zincite (zinc oxide), F_O–Sn_Zn complex, energetically preferred configuration in each charge state by DFT-HSE06 (remark: not checked against measurements) → formation energy relative to the unstrained crystal at -1.5% hydrostatic volume strain, charge +1, Fermi energy at the valence band edge 167 meV, formation energy relative to the unstrained crystal at +1.5% hydrostatic volume strain, charge +1, Fermi energy at the valence band edge -166 meV, ΔE_form (-2% biaxial strain, (001) plane, q = +1, E_F at VBM) 289 meV, ΔE_form (+2% biaxial strain, (001) plane, q = +1, E_F at VBM) -328 meV, change in defect formation energy at -1% strain under uniaxial stress along [100] for charge state +1, most favorable orientation, Fermi level at the VBM 36 meV, change in defect formation energy at +1% strain under uniaxial stress along [100] for charge state +1, most favorable orientation, Fermi level at the VBM -41 meV
carbon (Fd-3m), O_C–Sn_C complex, energetically preferred configuration in each charge state by DFT-HSE06 → formation energy relative to the unstrained crystal at -1.5% hydrostatic volume strain, charge +1, Fermi energy at the valence band edge 800 meV, formation energy relative to the unstrained crystal at +1.5% hydrostatic volume strain, charge +1, Fermi energy at the valence band edge -783 meV, ΔE_f at -2% biaxial strain in the (001) plane, lowest-energy defect orientation, q = +1, E_F = E_VBM 1635 meV, ΔE_f at +2% biaxial strain in the (001) plane, lowest-energy defect orientation, q = +1, E_F = E_VBM -1759 meV, change in defect formation energy at -1% strain under uniaxial stress along [110] for charge state +1, most favorable orientation, Fermi level at the VBM 360 meV, change in defect formation energy at +1% strain under uniaxial stress along [110] for charge state +1, most favorable orientation, Fermi level at the VBM -540 meV
anatase titanium dioxide (I4_1/amd), Al_Ti–Y_Ti complex, energetically preferred configuration in each charge state by DFT-HSE06 (remark: not checked against measurements) → formation energy relative to the unstrained crystal at -1.5% hydrostatic volume strain, charge -2, Fermi energy at the valence band edge 240 meV, ΔE_form (-2% biaxial strain, (001) plane, q = -2, E_F at VBM) 449 meV, change in defect formation energy at -1% strain under uniaxial stress along [100] for charge state -2, most favorable orientation, Fermi level at the VBM 91 meV
4H-silicon carbide, Sc_Si–v_C complex, energetically preferred configuration in each charge state by DFT-HSE06 (remark: the spin is unsure; not checked against measurements) → formation energy relative to the unstrained crystal at -1.5% hydrostatic volume strain, charge -1, Fermi energy at the valence band edge 98 meV, formation energy relative to the unstrained crystal at +1.5% hydrostatic volume strain, charge -1, Fermi energy at the valence band edge -107 meV, ΔE_form (-2% biaxial strain, (001) plane, q = -1, E_F at VBM) -124 meV, ΔE_form (+2% biaxial strain, (001) plane, q = -1, E_F at VBM) -177 meV, change in defect formation energy at -1% strain under uniaxial stress along [100] for charge state -1, most favorable orientation, Fermi level at the VBM -167 meV, change in defect formation energy at +1% strain under uniaxial stress along [100] for charge state -1, most favorable orientation, Fermi level at the VBM -91 meV
wurtzite aluminum nitride (P6_3mc), Be_Al–Ge_Al complex, energetically preferred configuration in each charge state by DFT-HSE06 (remark: not checked against measurements) → formation energy relative to the unstrained crystal at -1.5% hydrostatic volume strain, defect charge 0 -83 meV, formation energy relative to the unstrained crystal at +1.5% hydrostatic volume strain, defect charge 0 78 meV, change in defect formation energy at -2% biaxial strain in the (001) plane for charge state 0 -189 meV, change in defect formation energy at +2% biaxial strain in the (001) plane for charge state 0 158 meV, change in defect formation energy at -1% strain under uniaxial stress along [100] for charge state 0, most favorable orientation -35 meV, change in defect formation energy at +1% strain under uniaxial stress along [100] for charge state 0, most favorable orientation 28 meV
hexagonal lanthana (P-3m1), F_O–Ge_La complex, energetically preferred configuration in each charge state by DFT-HSE06 (remark: not checked against measurements) → formation energy relative to the unstrained crystal at -1.5% hydrostatic volume strain, charge +2, Fermi energy at the valence band edge 22 meV, formation energy relative to the unstrained crystal at +1.5% hydrostatic volume strain, charge +2, Fermi energy at the valence band edge -39 meV, ΔE_form (-2% biaxial strain, (001) plane, q = +2, E_F at VBM) -350 meV, ΔE_form (+2% biaxial strain, (001) plane, q = +2, E_F at VBM) 396 meV, change in defect formation energy at -1% strain under uniaxial stress along [100] for charge state +2, most favorable orientation, Fermi level at the VBM 18 meV, change in defect formation energy at +1% strain under uniaxial stress along [100] for charge state +2, most favorable orientation, Fermi level at the VBM 23 meV
3C-gallium phosphide, Rh_Ga center, energetically preferred configuration in each charge state by DFT-HSE06 (remark: the spin is unsure; not checked against measurements) → formation energy relative to the unstrained crystal at -1.5% hydrostatic volume strain, defect charge 0 -52 meV, formation energy relative to the unstrained crystal at +1.5% hydrostatic volume strain, defect charge 0 50 meV, strain-induced change in formation energy of the defect in charge state 0, most favourable orientation, (001) biaxial strain of -2% -242 meV, strain-induced change in formation energy of the defect in charge state 0, most favourable orientation, (001) biaxial strain of +2% -85 meV, change in defect formation energy at -1% strain under uniaxial stress along [110] for charge state 0, most favorable orientation -55 meV, change in defect formation energy at +1% strain under uniaxial stress along [110] for charge state 0, most favorable orientation -94 meV
rutile germania (P4_2/mnm), Rh_Ge center, energetically preferred configuration in each charge state by DFT-HSE06 (remark: not checked against measurements) → formation energy relative to the unstrained crystal at -1.5% hydrostatic volume strain, charge -1, Fermi energy at the valence band edge 122 meV, formation energy relative to the unstrained crystal at +1.5% hydrostatic volume strain, charge -1, Fermi energy at the valence band edge -114 meV, ΔE_form (-2% biaxial strain, (001) plane, q = -1, E_F at VBM) 172 meV, ΔE_form (+2% biaxial strain, (001) plane, q = -1, E_F at VBM) -84 meV, change in defect formation energy at -1% strain under uniaxial stress along [100], charge state -1, Fermi level at the VBM 23 meV, change in defect formation energy at +1% strain under uniaxial stress along [100], charge state -1, Fermi level at the VBM -13 meV
diamond cubic Si (Fd-3m), Sb on Si's site next to interstitial N, in its lowest form at each charge by DFT-HSE06 → formation energy relative to the unstrained crystal at -1.5% hydrostatic volume strain, defect charge 0 174 meV, formation energy relative to the unstrained crystal at +1.5% hydrostatic volume strain, defect charge 0 -171 meV, strain-induced change in formation energy of the defect in charge state 0, most favourable orientation, (001) biaxial strain of -2% 175 meV, strain-induced change in formation energy of the defect in charge state 0, most favourable orientation, (001) biaxial strain of +2% -351 meV, change in defect formation energy at -1% strain under uniaxial stress along [110] for charge state 0, most favorable orientation 15 meV, change in defect formation energy at +1% strain under uniaxial stress along [110] for charge state 0, most favorable orientation -123 meV
monoclinic HfO2 (P21/c), Al on Hf's site next to W on Hf's site, in its lowest form at each charge by DFT-HSE06 (remark: not checked against measurements) → formation energy relative to the unstrained crystal at -1.5% hydrostatic volume strain, charge +1, Fermi energy at the valence band edge -190 meV, formation energy relative to the unstrained crystal at +1.5% hydrostatic volume strain, charge +1, Fermi energy at the valence band edge 166 meV, ΔE_form (-2% biaxial strain, (001) plane, q = +1, E_F at VBM) -728 meV, ΔE_form (+2% biaxial strain, (001) plane, q = +1, E_F at VBM) 460 meV, change in defect formation energy at -1% strain under uniaxial stress along [100], charge state +1, Fermi level at the VBM -105 meV, change in defect formation energy at +1% strain under uniaxial stress along [100], charge state +1, Fermi level at the VBM 106 meV
α-quartz silica (P3_221), Zr_Si–O_i complex, energetically preferred configuration in each charge state by DFT-HSE06 (remark: not checked against measurements) → formation energy relative to the unstrained crystal at -1.5% hydrostatic volume strain, defect charge 0 96 meV, formation energy relative to the unstrained crystal at +1.5% hydrostatic volume strain, defect charge 0 -87 meV, change in defect formation energy at -2% biaxial strain in the (001) plane for charge state 0 202 meV, change in defect formation energy at +2% biaxial strain in the (001) plane for charge state 0 -166 meV, change in defect formation energy at -1% strain under uniaxial stress along [100] for charge state 0, most favorable orientation 22 meV, change in defect formation energy at +1% strain under uniaxial stress along [100] for charge state 0, most favorable orientation -64 meV
rutile SnO2 (P42/mnm), Sc on Sn's site, in its lowest form at each charge by DFT-HSE06 (remark: the supercell may bias an open shell's anisotropy; not checked against measurements) → formation energy relative to the unstrained crystal at -1.5% hydrostatic volume strain, charge +1, Fermi energy at the valence band edge 81 meV, formation energy relative to the unstrained crystal at +1.5% hydrostatic volume strain, charge +1, Fermi energy at the valence band edge -84 meV, ΔE_form (-2% biaxial strain, (001) plane, q = +1, E_F at VBM) 122 meV, ΔE_form (+2% biaxial strain, (001) plane, q = +1, E_F at VBM) -142 meV, change in defect formation energy at -1% strain under uniaxial stress along [100], charge state +1, Fermi level at the VBM 8 meV, change in defect formation energy at +1% strain under uniaxial stress along [100], charge state +1, Fermi level at the VBM -17 meV
ordered Hf0.5Zr0.5O2 (Pc), N_O–Sc_Hf complex, ordered phase of the alloy, minimum-energy defect configuration at each q by DFT-HSE06 (remark: not checked against measurements) → formation energy relative to the unstrained crystal at -1.5% hydrostatic volume strain, defect charge 0 83 meV, formation energy relative to the unstrained crystal at +1.5% hydrostatic volume strain, defect charge 0 -86 meV, change in defect formation energy at -2% biaxial strain in the (001) plane for charge state 0 19 meV, change in defect formation energy at +2% biaxial strain in the (001) plane for charge state 0 -64 meV, change in defect formation energy at -1% strain under uniaxial stress along [100], charge state 0 -58 meV, change in defect formation energy at +1% strain under uniaxial stress along [100], charge state 0 50 meV
θ-aluminum oxide, F_O–Hf_Al complex, energetically preferred configuration in each charge state by DFT-HSE06 (remark: the supercell may bias an open shell's anisotropy; not checked against measurements) → formation energy relative to the unstrained crystal at -1.5% hydrostatic volume strain, charge -1, Fermi energy at the valence band edge 294 meV, formation energy relative to the unstrained crystal at +1.5% hydrostatic volume strain, charge -1, Fermi energy at the valence band edge -286 meV, ΔE_form (-2% biaxial strain, (001) plane, q = -1, E_F at VBM) 580 meV, ΔE_form (+2% biaxial strain, (001) plane, q = -1, E_F at VBM) -524 meV, change in defect formation energy at -1% strain under uniaxial stress along [100], charge state -1, Fermi level at the VBM 98 meV, change in defect formation energy at +1% strain under uniaxial stress along [100], charge state -1, Fermi level at the VBM -85 meV
beta-Ga2O3 (C2/m), vanadium (V, which isn't a vacancy) on Ga's site, in its lowest form at each charge by DFT-HSE06 (remark: the supercell may bias an open shell's anisotropy; not checked against measurements) → formation energy relative to the unstrained crystal at -1.5% hydrostatic volume strain, defect charge 0 26 meV, formation energy relative to the unstrained crystal at +1.5% hydrostatic volume strain, defect charge 0 -26 meV, change in defect formation energy at -2% biaxial strain in the (001) plane for charge state 0 47 meV, change in defect formation energy at +2% biaxial strain in the (001) plane for charge state 0 -53 meV, change in defect formation energy at -1% strain under uniaxial stress along [100], charge state 0 3 meV, change in defect formation energy at +1% strain under uniaxial stress along [100], charge state 0 -2 meV
monoclinic zirconium dioxide, C_O–Sc_Zr complex, energetically preferred configuration in each charge state by DFT-HSE06 (remark: the supercell may bias an open shell's anisotropy; not checked against measurements) → formation energy relative to the unstrained crystal at -1.5% hydrostatic volume strain, charge +1, Fermi energy at the valence band edge 56 meV, formation energy relative to the unstrained crystal at +1.5% hydrostatic volume strain, charge +1, Fermi energy at the valence band edge -48 meV, ΔE_form (-2% biaxial strain, (001) plane, q = +1, E_F at VBM) -35 meV, ΔE_form (+2% biaxial strain, (001) plane, q = +1, E_F at VBM) -78 meV, change in defect formation energy at -1% strain under uniaxial stress along [100], charge state +1, Fermi level at the VBM 31 meV, change in defect formation energy at +1% strain under uniaxial stress along [100], charge state +1, Fermi level at the VBM -26 meV
cubic gallium arsenide, Sb_Ga center, energetically preferred configuration in each charge state by DFT-HSE06 → formation energy relative to the unstrained crystal at -1.5% hydrostatic volume strain, defect charge 0 144 meV, formation energy relative to the unstrained crystal at +1.5% hydrostatic volume strain, defect charge 0 -140 meV, change in defect formation energy at -2% biaxial strain in the (001) plane for charge state 0 198 meV, change in defect formation energy at +2% biaxial strain in the (001) plane for charge state 0 -235 meV, change in defect formation energy at -1% strain under uniaxial stress along [110], charge state 0 40 meV, change in defect formation energy at +1% strain under uniaxial stress along [110], charge state 0 -71 meV
zincblende gallium antimonide (F-43m), v_Ga–H_i complex, energetically preferred configuration in each charge state by DFT-HSE06 (remark: not checked against measurements) → formation energy relative to the unstrained crystal at -1.5% hydrostatic volume strain, charge -1, Fermi energy at the valence band edge -68 meV, formation energy relative to the unstrained crystal at +1.5% hydrostatic volume strain, charge -1, Fermi energy at the valence band edge 51 meV, ΔE_f at -2% biaxial strain in the (001) plane, lowest-energy defect orientation, q = -1, E_F = E_VBM -297 meV, ΔE_f at +2% biaxial strain in the (001) plane, lowest-energy defect orientation, q = -1, E_F = E_VBM -136 meV, change in defect formation energy at -1% strain under uniaxial stress along [110] for charge state -1, most favorable orientation, Fermi level at the VBM -138 meV, change in defect formation energy at +1% strain under uniaxial stress along [110] for charge state -1, most favorable orientation, Fermi level at the VBM -40 meV
wurtzite beryllium oxide, F_O–F_O complex, energetically preferred configuration in each charge state by DFT-HSE06 (remark: not checked against measurements) → formation energy relative to the unstrained crystal at -1.5% hydrostatic volume strain, charge -2, Fermi energy at the valence band edge 382 meV, formation energy relative to the unstrained crystal at +1.5% hydrostatic volume strain, charge -2, Fermi energy at the valence band edge -380 meV, ΔE_form (-2% biaxial strain, (001) plane, q = -2, E_F at VBM) 536 meV, ΔE_form (+2% biaxial strain, (001) plane, q = -2, E_F at VBM) -890 meV, change in defect formation energy at -1% strain under uniaxial stress along [100] for charge state -2, most favorable orientation, Fermi level at the VBM -3 meV, change in defect formation energy at +1% strain under uniaxial stress along [100] for charge state -2, most favorable orientation, Fermi level at the VBM -237 meV
wurtzite gallium nitride, F_N–Sn_Ga complex, energetically preferred configuration in each charge state by DFT-HSE06 (remark: not checked against measurements) → formation energy relative to the unstrained crystal at -1.5% hydrostatic volume strain, charge +1, Fermi energy at the valence band edge 207 meV, formation energy relative to the unstrained crystal at +1.5% hydrostatic volume strain, charge +1, Fermi energy at the valence band edge -205 meV, ΔE_form (-2% biaxial strain, (001) plane, q = +1, E_F at VBM) 438 meV, ΔE_form (+2% biaxial strain, (001) plane, q = +1, E_F at VBM) -398 meV, change in defect formation energy at -1% strain under uniaxial stress along [100] for charge state +1, most favorable orientation, Fermi level at the VBM 99 meV, change in defect formation energy at +1% strain under uniaxial stress along [100] for charge state +1, most favorable orientation, Fermi level at the VBM -66 meV
cubic Sc2O3 (Ia-3), Al on Sc's site next to a vacancy of O, in its lowest form at each charge by DFT-HSE06 (remark: not checked against measurements) → formation energy relative to the unstrained crystal at -1.5% hydrostatic volume strain, defect charge 0 -136 meV, formation energy relative to the unstrained crystal at +1.5% hydrostatic volume strain, defect charge 0 123 meV, strain-induced change in formation energy of the defect in charge state 0, most favourable orientation, (001) biaxial strain of -2% -253 meV, strain-induced change in formation energy of the defect in charge state 0, most favourable orientation, (001) biaxial strain of +2% 134 meV, change in defect formation energy at -1% strain under uniaxial stress along [110] for charge state 0, most favorable orientation -60 meV, change in defect formation energy at +1% strain under uniaxial stress along [110] for charge state 0, most favorable orientation 22 meV
cubic BAs (F-43m), Si on B's site next to a vacancy of B, in its lowest form at each charge by DFT-HSE06 (remark: the spin is unsure; not checked against measurements) → formation energy relative to the unstrained crystal at -1.5% hydrostatic volume strain, defect charge 0 150 meV, formation energy relative to the unstrained crystal at +1.5% hydrostatic volume strain, defect charge 0 -155 meV, strain-induced change in formation energy of the defect in charge state 0, most favourable orientation, (001) biaxial strain of -2% 66 meV, strain-induced change in formation energy of the defect in charge state 0, most favourable orientation, (001) biaxial strain of +2% -429 meV, change in defect formation energy at -1% strain under uniaxial stress along [110] for charge state 0, most favorable orientation 23 meV, change in defect formation energy at +1% strain under uniaxial stress along [110] for charge state 0, most favorable orientation -119 meV
α-iron, Cd_Fe center by RPBE (remark: this method missed its lab check) → ΔE_f at a hydrostatic volume change ΔV/V_0 = -1.5% 190 meV, ΔE_f at a hydrostatic volume change ΔV/V_0 = +1.5% -195 meV, formation energy relative to the unstrained crystal at -2% biaxial strain in the (110) plane 302 meV, formation energy relative to the unstrained crystal at +2% biaxial strain in the (110) plane -288 meV, formation energy change ΔE_form (uniaxial stress ∥ [100], -1% strain) 37 meV, formation energy change ΔE_form (uniaxial stress ∥ [100], +1% strain) -40 meV
cubic yttria (Ia-3), Sc_Y center, energetically preferred configuration in each charge state by DFT-HSE06 (remark: the supercell may bias an open shell's anisotropy; not checked against measurements) → formation energy relative to the unstrained crystal at -1.5% hydrostatic volume strain, charge +1, Fermi energy at the valence band edge -86 meV, formation energy relative to the unstrained crystal at +1.5% hydrostatic volume strain, charge +1, Fermi energy at the valence band edge 79 meV, ΔE_f at -2% biaxial strain in the (001) plane, lowest-energy defect orientation, q = +1, E_F = E_VBM -197 meV, change in defect formation energy at -1% strain under uniaxial stress along [110] for charge state +1, most favorable orientation, Fermi level at the VBM -46 meV, change in defect formation energy at +1% strain under uniaxial stress along [110] for charge state +1, most favorable orientation, Fermi level at the VBM 10 meV
beta-silicon nitride (P6_3/m), Hf_Si–v_N complex, energetically preferred configuration in each charge state by DFT-HSE06 (remark: not checked against measurements) → formation energy relative to the unstrained crystal at -1.5% hydrostatic volume strain, charge -1, Fermi energy at the valence band edge 204 meV, formation energy relative to the unstrained crystal at +1.5% hydrostatic volume strain, charge -1, Fermi energy at the valence band edge -214 meV, ΔE_form (-2% biaxial strain, (001) plane, q = -1, E_F at VBM) 383 meV, ΔE_form (+2% biaxial strain, (001) plane, q = -1, E_F at VBM) -547 meV, change in defect formation energy at -1% strain under uniaxial stress along [100] for charge state -1, most favorable orientation, Fermi level at the VBM 27 meV, change in defect formation energy at +1% strain under uniaxial stress along [100] for charge state -1, most favorable orientation, Fermi level at the VBM -147 meV
zircon-type hafnium silicate, F_O–La_Hf complex, energetically preferred configuration in each charge state by DFT-HSE06 (remark: not checked against measurements) → formation energy relative to the unstrained crystal at -1.5% hydrostatic volume strain, defect charge 0 381 meV, formation energy relative to the unstrained crystal at +1.5% hydrostatic volume strain, defect charge 0 -372 meV, change in defect formation energy at -2% biaxial strain in the (001) plane for charge state 0 672 meV, change in defect formation energy at +2% biaxial strain in the (001) plane for charge state 0 -589 meV, change in defect formation energy at -1% strain under uniaxial stress along [100] for charge state 0, most favorable orientation 141 meV, change in defect formation energy at +1% strain under uniaxial stress along [100] for charge state 0, most favorable orientation -160 meV
cubic indium(III) oxide, Sn_In–Zn_In complex, energetically preferred configuration in each charge state by DFT-HSE06 (remark: not checked against measurements) → formation energy relative to the unstrained crystal at -1.5% hydrostatic volume strain, defect charge 0 -98 meV, formation energy relative to the unstrained crystal at +1.5% hydrostatic volume strain, defect charge 0 89 meV, strain-induced change in formation energy of the defect in charge state 0, most favourable orientation, (001) biaxial strain of -2% -138 meV, strain-induced change in formation energy of the defect in charge state 0, most favourable orientation, (001) biaxial strain of +2% 113 meV, change in defect formation energy at -1% strain under uniaxial stress along [110] for charge state 0, most favorable orientation -41 meV, change in defect formation energy at +1% strain under uniaxial stress along [110] for charge state 0, most favorable orientation 4 meV
zincblende indium phosphide (F-43m), N_P–P_In complex, energetically preferred configuration in each charge state by DFT-HSE06 (remark: the pair may not be bound) → formation energy relative to the unstrained crystal at -1.5% hydrostatic volume strain, charge +2, Fermi energy at the valence band edge -189 meV, formation energy relative to the unstrained crystal at +1.5% hydrostatic volume strain, charge +2, Fermi energy at the valence band edge 172 meV, ΔE_f at -2% biaxial strain in the (001) plane, lowest-energy defect orientation, q = +2, E_F = E_VBM -150 meV, ΔE_f at +2% biaxial strain in the (001) plane, lowest-energy defect orientation, q = +2, E_F = E_VBM 359 meV, change in defect formation energy at -1% strain under uniaxial stress along [110] for charge state +2, most favorable orientation, Fermi level at the VBM 10 meV, change in defect formation energy at +1% strain under uniaxial stress along [110] for charge state +2, most favorable orientation, Fermi level at the VBM 58 meV